First-principles data

Formula  Symmetry  System  Functional  CBM depth below vacuum [eV]
K3BP2  C2/c  (110) surface, 18.5 Å film  LDA  1.76